DFT results

CsKTe [P42/mmc] was studied in HSE06 hybrid DFT, where its theoretical lowest direct bandgap equals 2.580 eV. NaLa2InTe4 [P2/m] was studied in r2SCAN meta-GGA, where its mean atomic volume equals 36.5 Å³/atom. Within HISS, ZrZnCoAl [F-43m] is found to have a theoretical band gap Eg of 0.32 eV. Within DFT (PBEsol), Li3Lu2ScTe6 [P-31m] (remark: without LO-TO splitting) is found to have a highest phonon wavenumber at q = 0 (without LO–TO splitting) of 294 cm^-1. Ga2NAs [P3m1] (+1% biaxial strain in the (11-20) plane) was studied in DFT (PBEsol), where its lowest q = 0 optical phonon frequency ν_opt (minus sign if imaginary) equals 47.51 cm^-1. Within WC, Sc2RuPt [P4/mmm] (remark: doubtful) is found to have a mean Fermi velocity ⟨vF⟩ of 5.048 10⁵ m/s. Li2BiSbTe4 [P2/m] was studied in r2SCAN+D3(BJ), where its mean atomic volume equals 28.4 Å³/atom. Within DFT (PBEsol), AlZr2Ti [P4/mmm] (on the lattice of MgZr2Ti) is found to have an electrical resistivity at 300 K of 70.3 μΩ·cm. Within DFT (PBEsol), Pb2Sn2HgS5 [Cm] (+1.5% biaxial strain in the (010) plane, other dimensions held) (remark: without LO-TO splitting) is found to have a highest phonon wavenumber at q = 0 (without LO–TO splitting) of 306 cm^-1. Within HSE06 hybrid DFT, HgPb3S4 [P-43m] is found to have a CBM effective mass of 0.26 mₑ. Within DFT (PBEsol), CoNiB2 [Pmn21] is found to have an electrical resistivity at 300 K of 19.8 μΩ·cm. Within PET-MAD-S 1.6 (machine-learned potential), GaAl2N3 [P31m] is found to have an orientation-averaged phonon thermal conductivity at 300 K of 115.8 W/(m K), an in-plane (⊥ c) lattice thermal conductivity at 300 K of 120.8 W/(m K), a lattice thermal conductivity parallel to c (300 K) of 105.8 W/(m K) and a κl,avg (300 K, no isotope scattering) of 120.4 W/(m K). ZrSSe [P-3m1] was studied in optB88-vdW, where its theoretical band gap Eg equals 0.63 eV. In experiments on it, the band gap is 1.46 eV (single crystal, n-type, approximate). HgMg3S2Te2 [R3m] was studied in M05-2X, where its theoretical lowest direct bandgap equals 3.074 eV. AgLu2AsSe2 [I-4m2] was studied in optB88-vdW, where its formation energy from the elements equals -1.01 eV per atom. MoW3 [Immm] (+2% biaxial strain in the (010) plane, other dimensions held) was studied in r2SCAN meta-GGA, where its lowest q = 0 optical phonon frequency ν_opt (minus sign if imaginary) equals 112.9 cm^-1.